First-principles data

otherwise clean GaP(001)-2×4 with mixed dimers, reaction C2H5* + H* → C2H6(g) (recombinative desorption) at the two atoms of one dimer (Ga-C2H5 and P-H), 2.36 nm² cell
functional: HSE06-D3(BJ)//r2SCAN+rVV10
remark: its k-points omit Γ, so the gap may be too wide; the surface rearranged as it relaxed
post-reaction slab LUMO (vs. vacuum, any volatile product removed): -3.12 eV

adsorbate-free β-Si₃N₄(0001), C atom (in C4F5; bonded to F and 2 C; one of 2 alike) of reacted octafluorocyclobutane (split into C4F5 (on N and Si) and 3 × F (on Si)), adsorbate coverage of 0.67 per nm²
functional: r2SCAN on r2SCAN+rVV10 geometries
remark: the surface is metastable, as it has a lower form; other products may be lower; less sure, as electrons probably drifted into a level that the hole pulls down
net Bader charge of the core-ionized carbon atom, core-hole charge included: -0.42 e
adsorbate's uptake of Bader electrons in response to core ionisation (overstates the charge transfer): 0.33

Ga₂O₃ (amorphous), Ga atom (bonded to 5 O; 3.07 Å from the defect) at an O vacancy with one H 3.0 Å away (charge -1; as H on metal; the missing O was bonded to 3 Ga; the metals nearest to the vacant site are Ga at 1.0 Å, Ga at 1.8 Å, Ga at 2.5 Å, Ga at 3.0 Å and Ga at 3.2 Å)
functional: r2SCAN
remark: such values missed their lab check; a learned potential made the glass; metals trap two of the electrons; includes a lasting rearrangement of the glass
nuclear quadrupole coupling constant C_Q of ⁷¹Ga: -11.9 MHz
η (EFG): 0.58

tantalum at the Σ3 (112)[11̄0] symmetric tilt grain boundary in fcc iridium, one solute per 0.72 nm² of boundary area
functional: PBEsol
remark: the same calculation in r2SCAN missed its lab check
segregation energy at the preferred site with respect to the substitutional position in bulk Ir (negative = exothermic): 0.13 eV

amorphous Al₂O₃ with a surface OH density of 7.2 nm⁻², N atom (bonded to 2 C and Zr; one of 3 alike) of intact adsorbed Zr(NEtMe)4, adsorbate coverage of 0.45 per nm²
functional: r2SCAN ΔSCF on r2SCAN+rVV10 geometries
remark: its lab check passed, but had no case like this; one small patch, and a learned potential made the glass; the surface is metastable, as it has a lower form; at best metastable, as a reacted form is lower; a bond of the surface opens
E_B(N 1s) (adsorbate-free surface E_vac = 0, calibrated to one experimental line): 402.90 eV

amorphous In-Zn oxide (In:Zn = 1:3), In atom (bonded to 5 O; 3.27 Å from the defect) at an O vacancy (charge +2; the missing O was bonded to 1 In and 3 Zn; nearest metals Zn at 2.1 Å, Zn at 2.1 Å, In at 2.5 Å, Zn at 2.8 Å and In at 3.3 Å)
functional: LAK on r2SCAN geometries
remark: such values missed their lab check, which had only other elements; a learned potential made the glass
¹¹⁵In nuclear quadrupole coupling constant (C_Q): -91 MHz

amorphous indium gallium zinc oxide with an atomic ratio of In:Ga:Zn = 2:3:1, Ga atom (bonded to 5 O; 2.96 Å from the defect) at an O vacancy holding one H (charge -1; as H on metal; the missing O was bonded to 2 In and 2 Ga; nearest metals In at 1.6 Å, In at 2.1 Å, Ga at 2.2 Å, Ga at 2.3 Å and Zn at 3.4 Å)
functional: HSE06 on r2SCAN geometries
remark: such values missed their lab check; a learned potential made the glass; metals trap two of the electrons, and in HSE06 such forms are almost never as stable as charge +1
nuclear quadrupole coupling constant C_Q of ⁷¹Ga: 10.1 MHz

niobium at the Σ7 (0001) twist grain boundary in hexagonal close-packed ruthenium, one solute per 1.33 nm² of GB, occupying the most loosely packed Ru site
functional: r2SCAN
remark: this method missed its lab check
segregation energy relative to a substitutional site in bulk Ru (negative = favorable segregation): -0.32 eV

TiSi2 (space group Cmcm), dissolved Zn, rich limits set by the pure elements or spontaneous vacancies, ignoring other compounds
functional: r2SCAN
remark: this method missed its lab check
activation energy for Si-vacancy-mediated diffusion at equilibrium under Ti-rich conditions, referenced to the most stable site: 1.05 eV
Q (V_Si mechanism, equilibrium, Si-rich, from the most stable site): 1.75 eV

Si-doped BAs (F-43m, 3.12% of B sites substituted, 1.1×10²¹ cm⁻³), neutral dopants on a regular lattice, r2SCAN cell of the dopant-free crystal, SOC off
functional: LAK on r2SCAN geometries
remark: not checked against measurements
penetration of the Fermi level into the conduction band of the impurity-free host with as many electrons in a uniform positive background: 0.292 eV

HfO2 (space group Pca21), F on O's site next to Ti on Hf's site, charge +2, spin 1/2, on the O site with 3 Hf at a mean 2.10 Å, about C1 symmetry, nucleus: Ti with 6 O at 1.88 to 2.10 Å and 1 F at 2.47 Å, part of the defect, 2.1 Å from the atom with the most spin
functional: HSE06
remark: the electron may be partly the host's own
net spin within the atom's Voronoi cell: -0.040 electrons
s contribution to the site's PAW-sphere spin magnetisation: -0.002 electrons
p-projected spin magnetization within the atom's PAW sphere: -0.003 electrons
d-orbital spin population in the atom's PAW sphere: -0.038 electrons

4H-SiC(11̄00) with an overlayer of SiO₂, Si atom (bonded to 4 C at 1.84 to 1.93 Å; 2.1 Å from the defect's centre; 1.1 Å into the 4H-SiC from the interface) at interstitial H (charge -1; 1.7 Å into the 4H-SiC from the interface) in a stack
functional: HSE06 ΔSCF
remark: atoms' shifts narrowly missed their lab check; one small model of the interface; the frozen core made Si's shifts 12% too large in test molecules
Si 2p BE shift vs. the same atom without the defect: -0.56 eV

product complex of the gas-phase protolysis Rh(C2H4)2(acac) + HBr → Rh(C2H4)2Br + Hacac, singlet; Hacac: acetylacetone (enol), acac: acetylacetonate
functional: ωB97M-V//ωB97X-D3(BJ)
remark: not checked against measurements
enthalpy relative to the separated reactants at 298 K: -57.8 kJ mol⁻¹

clean cubic TaN(100) in a distorted geometry, Cl atom (bonded to Ta of the surface) of adsorbed atomic Cl, adsorbate coverage of 0.65 per nm²
functional: r2SCAN ΔSCF on r2SCAN+rVV10 geometries
remark: its lab check passed, but had no case like this; the thin slab distorts; the surface is metastable, as it has a lower form; the slab is probably too thin, so it may be 0.4 eV off
Cl 2p3/2 core-level binding energy (CLBE, Fermi-level reference, aligned to one measured peak): 198.49 eV

elemental silicon-I, substitutional W atom, charge -1, spin 1/2, about D2d symmetry, nucleus: W with 4 Si at 2.41 Å, part of the defect and with the most spin
functional: HSE06
net spin within the atom's Voronoi cell: 0.893 electrons
s contribution to the site's PAW-sphere spin magnetisation: 0.069 electrons
p-projected spin magnetization within the atom's PAW sphere: -0.001 electrons
d-orbital spin population in the atom's PAW sphere: 0.695 electrons

bare Cu(110), band of the rock of CH3 bonded to N (mixed with the antisymmetric N-C stretch of CH3 bonded to N; the 4th highest in wavenumber of 4 such; one mode per cell) at the reacting site after the step SiMe3(NMe2) → SiMe3* + NMe2*, 1.1 nm² cell
functional: PBEsol
remark: such values missed their lab check in r2SCAN+rVV10; the product may have lower forms
band position (harmonic approximation): 1012 cm⁻¹

gas-phase reaction HfCp2Cl2 + cyclo[OSiH2OSiH2OSiH2] → Hf(OSiH2OSiH2OSiH2(cyclo[CHCHCHCHCH]))CpCl2, second reactant: a molecular model of a siloxane ring of three Si; surface modeled: silica
functional: transition-state theory with Eckart tunneling on PBE0-D3(BJ)//ωB97X-D3(BJ)
remark: not checked against measurements; another of the model's groups binds in the highest saddle, which may lie too low
log10 k_HPL at 100 °C (k in cm³/molecule/s): -36.5
log10 k_HPL at 200 °C (k in cm³/molecule/s): -32.2
log10 k_HPL at 300 °C (k in cm³/molecule/s): -29.4
log10 k_HPL at 400 °C (k in cm³/molecule/s): -27.3

Ge(100)-p(2×2) (clean, buckled dimers), Cl atom (bonded to Al, and to Ge of the surface) of intact adsorbed AlCl3, adsorbate coverage of 0.78 per nm²
functional: r2SCAN on r2SCAN+rVV10 geometries
ground-state q_Bader(Cl): -0.71 e
net Bader charge of the core-ionized chlorine atom, core-hole charge included: -0.04 e
adsorbate's uptake of Bader electrons in response to core ionisation (overstates the charge transfer): 0.31

fourth intermediate in the aqueous cleavage of the Zr-O bond of Zr(OH)2F-OZr(OH)3 (a cluster model of ZrO2) by H2O2 (keeping its O-O bond), 3 further explicit waters, etchant at 1 mol/L, a path on which the metal first binds the new group; at this point: with the bond whole and a new group other than water on the metal
functional: B3LYP-D4/C-PCM
Zr(central)–O(leaving) bond length: 2.157 Å

α-cristobalite SiO₂(101) surface with 4.9 NH₂ groups per nm², etch step (*O)3Si(NH2) + HF(g) + HF(g) → (*O)2SiF(NH2) + *OH + HF(g) (HF breaking the Si-O back bond, with a second HF as the proton's relay), cell area 1.63 nm²
functional: HSE06-D3(BJ)//r2SCAN+rVV10 with a CCSD(T) cluster correction
remark: r2SCAN+rVV10 missed its lab check on barriers; a better way to the gas may need less; a higher saddle may lie on the way; the surface is metastable, as it has a lower form
ΔE_overall (maximum of later-state minus earlier-state energy, incl. desorption): 1.75 eV

amorphous In-Ga-O with In:Ga = 3:1, In atom (bonded to 5 O; 2.85 Å from the defect) at an O vacancy (charge +2; the missing O was bonded to 3 In; nearest metals In at 2.5 Å, In at 2.6 Å, In at 2.9 Å, Ga at 3.1 Å and In at 3.2 Å)
functional: r2SCAN
remark: not checked against measurements; a learned potential made the glass; includes a lasting rearrangement of the glass; without the cell's charged background, about 0.2 eV higher per unit of positive charge; with the core hole its sign may differ
initial-state In 1s core-level binding energy shift relative to the In average in the defect-free film: 0.33 eV
change in the atom's initial-state In 1s binding energy on introducing the defect: 0.18 eV

F-covered Nb(110) (3.3 F atoms per nm² on the terrace), etch step *NbF + *F → NbF2(g) (the Nb is an adatom, and takes F from the terrace), 1.23 nm² supercell
functional: rev-vdW-DF2//r2SCAN+rVV10
remark: not checked against measurements; the open-shell product is less sure
E_des of the gaseous product: 4.52 eV

SiO₂ on InGaZnO₄ (both amorphous), O atom (bonded to 2 Ga at 1.85 to 1.86 Å and 1 Zn at 2.14 Å; 3.2 Å from the defect's centre; 3.5 Å into the amorphous InGaZnO4 from the interface) at an O vacancy with added S (charge 0; 0.7 Å into the amorphous InGaZnO4 from the interface) in a stack
functional: r2SCAN ΔSCF on HSE06 geometries
remark: atoms' shifts narrowly missed their lab check; one small model of the interface
O 1s core-electron binding energy shift (ΔCEBE), zeroed at the interior average of the amorphous InGaZnO₄ film without the defect: 0.07 eV

bare Ta(110) slab, Cl atom (bonded to 3 Ta of the surface) of reacted ClF3 (split into Cl (on Ta) and 3 × F (on Ta)), adsorbate coverage of 0.81 per nm²
functional: RPBE ΔSCF on r2SCAN+rVV10 geometries
remark: its lab check passed, but had no case like this; other products may be lower
Cl 2p3/2 core-level binding energy (CLBE, Fermi-level reference, aligned to one measured peak): 199.70 eV

PtAl (space group P2₁3, cubic), free-standing 0.73 nm thick (100) film, 6-atomic-layer slab, both surfaces Al/Pt-terminated and cut 0.92 Å above the next Al/Pt layer, ordered N adlayer on the top surface at 4.2 atoms/nm²
functional: PBEsol on rescaled r2SCAN geometries
remark: this method missed its lab check on elements' work functions
mean work function φ (upper and lower surfaces): 5.04 eV

3C-carborundum (space group F4̄3m, cubic), Mg substituting for Si, spin magnetic moments of 1 and 0 μB in charge states -1 and -2, respectively
functional: r2SCAN
remark: such barriers missed their lab check, and real ones can be far lower
classical barrier to electron trapping by the defect in charge state -1, from configuration-coordinate curves: 0.09 eV

molybdenite (molybdenum(IV) sulfide) (space group P6₃/mmc, hexagonal), Mo vacancy neighboring Cl substituting for S, 2H polytype, at the measured lattice, charge -3, atom: Mo with 5 S at 2.34 to 2.40 Å and 1 Cl at 2.45 Å, 2.5 Å from the defect
functional: HSE06 ΔSCF on r2SCAN geometries
remark: such values missed their lab check, which had only other elements
Mo 3d BE shift vs. pristine crystal: -1.33 eV

amorphous Ta₂O₅ surface with a coverage of 4.7 OH/nm², etch step *Ta + *OH + HF(g) + H2O(g) → *Ta-F + H2O(g) + H2O(g) (HF turning OH into H2O, with H2O as the proton's relay), at a site with one Ta that starts bonded to O at 1.88, O at 1.89, O at 1.90, O at 1.91 and O at 2.05 Å, 1.27 nm² cell
functional: r2SCAN+rVV10
remark: one patch of a glass that a learned potential made; the saddle may be that of another motion; the surface is metastable, as it has a lower form; so low a frequency is only rough
lower bound on the wavenumber of the unstable (imaginary) mode at the TS: 51 cm⁻¹

amorphous In-Ga-O with In:Ga = 2:1, O atom (bonded to 3 In and 1 Ga; 3.17 Å from the defect) at an O vacancy (charge 0; the missing O was bonded to 2 In and 1 Ga; nearest metals Ga at 1.5 Å, In at 1.9 Å, In at 2.4 Å, In at 3.2 Å and Ga at 3.3 Å)
functional: r2SCAN
remark: not checked against measurements; a learned potential made the glass; with the core hole its sign may differ
initial-state O 1s core-level binding energy shift relative to the O average in the defect-free film: 0.07 eV
change in the atom's initial-state O 1s binding energy on introducing the defect: 0.01 eV

amorphous In-Ga-O with In:Ga = 1:5, Ga atom (bonded to 5 O; 2.99 Å from the defect) at an O vacancy with two H 4.2 and 7.2 Å away (charge +2; as one H on metal and a hydroxyl; the missing O was bonded to 3 Ga; the metals nearest to the vacant site are Ga at 1.9 Å, Ga at 2.2 Å, Ga at 2.3 Å, Ga at 3.0 Å and Ga at 3.0 Å)
functional: r2SCAN
remark: not checked against measurements; a learned potential made the glass; without the cell's charged background, about 0.2 eV higher per unit of positive charge; with the core hole its sign may differ
initial-state Ga 1s core-level binding energy shift relative to the Ga average in the defect-free film: -0.52 eV
change in the atom's initial-state Ga 1s binding energy on introducing the defect: 0.20 eV

Al₇BN₈ (space group Cm, monoclinic), interstitial Ru atom, atomically ordered alloy, each species in equilibrium with its pure elemental phase
functional: HSE06
remark: a lower state may be missing; a hybrid suits this metal reservoir poorly; not checked against measurements
ΔH_f (E_F = E_VBM + E_g/2): 4.18 eV
favored charge state for the Fermi level at the gap center: 0.00 e
charge-state +3 formation energy (E_F at the VB maximum): -0.93 eV
charge-state +2 formation energy (E_F at the VB maximum): -0.09 eV
charge-state 0 formation energy (E_F at the VB maximum): 4.18 eV
charge-state -1 formation energy (E_F at the VB maximum): 7.66 eV

ZrN (100) surface, bare before adsorption, with 2.4 × 10¹⁴ Cl atoms/cm² adsorbed, removal of one surface atom as ZrCl(g), 0.84 nm² supercell
functional: rev-vdW-DF2//r2SCAN+rVV10
remark: not checked against measurements; an upper bound
lowest-energy removal cost among the sites examined, any ligands taken off the surface: 8.80 eV